SrCuGe (space group I4_1md), (110)-oriented surface, 7.6 Å film by HSEsol -> computed band-gap energy 0.00 eV
Sc3AuAl2, film with its surfaces parallel to the (110) planes, about 10 Å thick by HISS+SOC -> computed band-gap energy 0.00 eV
Ca2Pd2Bi, film with its surfaces parallel to the (100) planes, about 8 Å thick (on the ordered crystal's own axes) by DFT-HSE06 -> computed band-gap energy 0.00 eV
CsAlH2 (space group Cmcm), (100) surface, 11.9 Å film by N12-SX -> computed band-gap energy 0.80 eV
Zn2ZrF8 (space group C2/m), (110) surface, 11.2 Å film by DFT-HSE06 -> computed band-gap energy 6.84 eV
MgAgP (space group F-43m), (110)-oriented surface, 6.4 Å film by HSE12s -> computed band-gap energy 0.61 eV
CaY2O2 (space group I4/mmm), (100)-oriented surface, 9.7 Å film by DFT-HSE06 -> computed band-gap energy 0.00 eV
Ba2MgF6 (space group I4/mmm) by DFT-HSE06 -> computed band-gap energy 9.08 eV
Sr2Ag, (101) film, about 10 Å thick, with Ba for the outermost Sr by SOGGA -> computed band-gap energy 0.00 eV
Al2GaB3N6 (space group P31m), (10-10) surface, 4.3 Å film by DFT-PBEsol -> computed band-gap energy 1.82 eV
In3Al2PSb4 (space group R3m), (11-20)-oriented surface, 8.8 Å film by DFT-PBEsol -> computed band-gap energy 0.84 eV
Mg2AgGaS4 (space group I-42m), (100)-oriented surface, 5.7 Å film by DFT-HSE06 -> computed band-gap energy 2.74 eV
LiS (space group Fmmm) by DFT-HSE06 -> computed band-gap energy 2.52 eV
CaPtCuGa2 (space group P4/nmm), (100)-oriented surface, 4.3 Å film by DFT-HSE06 -> computed band-gap energy 0.00 eV
KRhSe2 (space group P-3m1) by LAK -> computed band-gap energy 1.34 eV
Y4AgZn (space group P4/mmm), (110)-oriented surface, 10.0 Å film by rev-vdW-DF2 -> computed band-gap energy 0.00 eV